Computed values

Crystal & Space group & Case & Functional & Remark & Result \\
\hline
Ba$_2$Cu$_2$ZnO$_2$Se$_2$ & I4/mmm & - & r2SCAN meta-GGA & - & lowest optical-branch frequency at the BZ center (negative for an imaginary mode) 28.44 1/cm \\
HfZr2TaN4 & P3m1 & - & PET-OMat-S (machine-learned potential) & - & lowest optical-branch frequency at the BZ center (negative for an imaginary mode) 87.37 1/cm \\
lead cadmium iodide (Pb$_2$CdI$_6$) & P$\bar{3}$1m & at 6 GPa & rVV10 & - & theoretical lowest direct bandgap 1.987 eV \\
K$_2$ThSnSe$_3$S & Pm & - & PET-MAD-S 1.6+D3(BJ) (machine-learned potential) & - & volume 29.8 Å³ per atom \\
SnW$_4$S$_3$Se$_7$ & P3m1 & on the lattice of SnPt4S3Se7 & HSE06 hybrid DFT & - & theoretical energy band gap 0.00 eV \\
BeZnSi2Sb4 & I-4 & - & r2SCAN meta-GGA & - & heat of formation 0.01 eV atom⁻¹ \\
AgTe$_2$S & Cm & - & vdW-DF3-opt2 & - & DOS within ~0.2 eV of E$_F$ 0.432 states/eV per atom; Fermi-surface average of v$_F$ 4.672 10⁵ m/s \\
yttrium lutetium silver oxide (YLuAgO$_2$) & I4mm & - & rev-vdW-DF2 & doubtful: it includes the strain energy of another functional's geometry & heat of formation -2.59 eV atom⁻¹ \\
GaAlS2Se & Cm & - & r2SCAN meta-GGA & - & volume 23.1 Å³ per atom \\
B3PAsSb & P3m1 & - & DFT (PBEsol) & without LO-TO splitting & maximum zone-center phonon frequency (no LO-TO splitting) 778 1/cm \\
ZnS & P3m1 & +2% biaxial strain in the (10-10) plane, other dimensions held & DFT (PBEsol) & - & lowest optical-branch frequency at the BZ center (negative for an imaginary mode) 27.45 1/cm \\
GaAl$_3$B$_2$P$_6$ & P3m1 & on the lattice of GaAl3B2As6 & r2SCAN+D3(BJ) & - & theoretical energy band gap 0.95 eV \\